With optPBE-vdW, we obtain for nickel monosilicide [Pmmn] (sheared by +1.12% between the [001] and [010] axes) an average DOS within approximately ±0.2 eV of the Fermi level of 0.306 states/eV per atom, a mean carrier speed at the Fermi energy of 5.737 10⁵ m/s, a strain energy Es of 0.495 meV per atom and a shear stress of 1.196 GPa. With M08-HX, we obtain for bismuth(III) oxide [P6_3mc] a calculated band gap of 5.18 eV. When Bi2O3 (P21/c) is measured, the band gap is 2.8 eV (approximate). With MACE-MPA-0 (machine-learned potential), we obtain for VTiS2 [P-31m] a mean atomic volume of 14.0 Å3/atom. Calculations on Zn4SSePo2 [I-42m] (+1% uniaxial strain along [110]) with HSE06 yield a calculated lowest direct bandgap of 0.932 eV. With PBEsol, we obtain for Zn2CdMg3Se6 [Cm] an E_f of -0.91 eV per atom. Calculations on SnPb3S4 [Pm-3m] with vdW-DF3-opt2 yield a calculated band gap of 0.00 eV. With r2SCAN, we obtain for AlCu5Ni6 [Immm] a mean atomic volume of 11.0 Å3/atom. Calculations on Si5S6 [C2/m] (+1.6% uniaxial strain along [100], other dimensions held) with PBEsol yield an average DOS within approximately ±0.4 eV of the Fermi level of 0.292 states/eV per atom, a strain energy Es of 1.605 meV per atom and an applied uniaxial stress (σ > 0 for tension) of 1.897 GPa. With r2SCAN, we obtain for CdCrRh2 [P4/mmm] a mean carrier speed at the Fermi energy of 4.154 10⁵ m/s, a Poisson's ratio νH in the Hill approximation of 0.302, a longitudinal sound velocity vl (polycrystalline) of 5.438 km/s, a speed of sound (shear waves, polycrystal) of 2.898 km/s and an elastic Debye temperature θD of 396.2 K. With PBEsol, we obtain for Hf3SiC [Cmcm] (biaxially strained by -1.6% in the (001) plane) an average DOS within approximately ±0.2 eV of the Fermi level of 0.536 states/eV per atom, a strain energy Es of 9.341 meV per atom and an average in-plane stress (tensile positive) of -5.574 GPa. Calculations on Cd2CaCs2Te4 [C2/m] with LDA yield an electron band mass of 0.18 m₀. Calculations on Na2CsP [Fm-3m] with GW (G₀W₀@HSE06) yield a calculated band gap of 2.14 eV. With PET-OMat-S (machine-learned potential), we obtain for Y2C3N6 [C2/m] (biaxially strained by -2.4% in the (001) plane) a strain energy Es of 7.532 meV per atom and an average in-plane stress (tensile positive) of -4.042 GPa. With r2SCAN, we obtain for ZnCd5Se5Te [Pmm2] an E_f of -0.72 eV per atom. With r2SCAN, we obtain for RuTiSi [Pnma] (uniaxial strain ε = +2% along [010]) a strain energy Es of 2.921 meV per atom and an applied uniaxial stress (σ > 0 for tension) of 3.325 GPa. Calculations on ordered Zn0.75Hg0.25Se [Fmm2] (ordered variant in Aem2) with PBE0 yield a calculated band gap of 2.25 eV. Calculations on ordered Hf0.5Zr0.5WC2 [P2/m] with r²SCAN+SOC yield an average DOS within approximately ±0.2 eV of the Fermi level of 0.266 states/eV per atom. With HSE06, we obtain for gamma-silicon nitride (biaxially strained by +3% in the (111) plane) a calculated band gap of 3.99 eV. When unstrained Si3N4 (γ, spinel, Fd-3m) is measured, the band gap is 5.05 eV (direct). With WC, we obtain for CdCr2VO6 [R3] a magnetization M of 0.70 μB/atom. Calculations on Bi3SbV4O16 [P2] (biaxially strained by +1.6% in the (100) plane) with revM06 yield a calculated band gap of 4.88 eV. Calculations on In5Ag [P4/mmm] with PET-OMAD-S (machine-learned potential) yield a shear modulus (VRH average) of 6.21 GPa, a Hill Young's modulus EH of 17.83 GPa, a C11 of 57.73 GPa, a C12 of 36.80 GPa, a C13 of 42.34 GPa and a C33 of 54.15 GPa. Calculations on ordered ZnSi0.75Ge0.25O3 [P-1] (pressurized to 5 GPa) with rigid-ion Morse (force field) yield a mean atomic volume of 8.6 Å3/atom. Calculations on Zr2N2Te [Immm] (biaxially strained by +2% in the (001) plane) with AM05 yield a median photon energy hν for optical transitions of 3.557 eV. Calculations on Sn6Au3La2 [I4mm] with r2SCAN yield a mean atomic volume of 26.0 Å3/atom. With r2SCAN, we obtain for Cd2Mn2SSe3 [P1] (+2.4% uniaxial strain along [001]) a mean atomic volume of 26.2 Å3/atom. With LDA, we obtain for ZrSi3S8 [C2/m] (remark: doubtful: it includes the strain energy of another functional's geometry) an energy relative to the P-3m1 ordering of 0.918 meV per atom. With HSE06, we obtain for InAl5NAs5 [Pmm2] an E_f of -0.50 eV per atom. With DD-RSH-CAM, we obtain for AuRb2Cs2Br2Cl [P2/m] a calculated band gap of 5.09 eV. Calculations on CH3SiNO [Pnma] (+2% biaxial strain in (001), no Poisson relaxation) with HSE06+D3 yield a calculated lowest direct bandgap of 7.209 eV, a strain energy Es of 0.202 meV per atom and an average in-plane stress (tensile positive) of 0.278 GPa. Calculations on MnFe2Co4Ni2 [P3m1] with r2SCAN (remark: doubtful: it includes the strain energy of another functional's geometry) yield an E_f of 0.10 eV per atom. Calculations on ordered In0.5Al0.5Se0.25S0.75 [C2/m] (C2/m chemical order, 40% hetero-pairs) with MACE-MPA-0 (machine-learned potential) yield a mean atomic volume of 28.5 Å3/atom. Calculations on Zn2Li9 [C2/m] with r2SCAN yield an average distance from the Li site to its 12 nearest neighbors of 2.921 Å.